When ZrSiSe(001) deposited on SrSiO<sub>3</sub>(11-1) is calculated with r2SCAN+rVV10 (remark: this method failed a lab check: work of separation), the work of separation is 0.54 J/m².

We ran r2SCAN with HSE06 band edges on Nb<sub>3</sub>Pb in contact with AlGaN<sub>2</sub>(10-10) (remark: this method failed its lab check) and found that its electron barrier is 1.85 eV and its hole barrier is 2.34 eV.

When an a-SiO<sub>2</sub>/largely crystalline HfO<sub>2</sub> stack with a dipole layer of PoO_x, 10.9×10¹⁴ cations cm⁻² is calculated with r2SCAN with HSE06's opening (remark: a learned potential made the glass; this method failed its lab check), the calculated slab gap is 3.370 eV.

When Hf2Si on Si(110), with segregated Se is calculated with r2SCAN with HSE06 band edges (remark: this method failed its lab check), the electron barrier is 0.34 eV and the hole barrier is 0.78 eV.

When Zr<sub>3</sub>Au in contact with Ga<sub>2</sub>AsP(001) is calculated with r2SCAN with HSE06 band edges (remark: this method failed its lab check), the electron barrier is 0.65 eV and the hole barrier is 1.16 eV.

When As-for-Ge/Si substitution at the C49-phase TiSi<sub>2</sub>(010)/Si<sub>0.5</sub>Ge<sub>0.5</sub>(001) interface (1.62×10¹⁴ per cm²) is calculated with HSE (remark: the reference site may not be converged; an idealized interface; the same calculation in r2SCAN failed its lab check), the segregation energy (from the interior of Si0.5Ge0.5) is -1.57 eV, the segregation energy (from the interior of C49-TiSi2) is -1.36 eV and the partition energy (inside C49-TiSi2 less inside Si0.5Ge0.5) is -0.21 eV.

We ran r2SCAN+rVV10 on I4/mmm TiH2(101) on P-4m2 AlGaAs2(112) [zincblende (110)] and found that its shortest distance across is 1.84 Å and its interface dipole is -0.15 eV.

When SrMg<sub>2</sub>Sb<sub>2</sub>(0001) on a Nd<sub>2</sub>S<sub>3</sub>(101) substrate is calculated with r2SCAN+rVV10 with HSE06 band edges (remark: 4f levels left out), the valence offset (film less substrate) is 1.31 eV and the conduction offset (film less substrate) is 1.17 eV.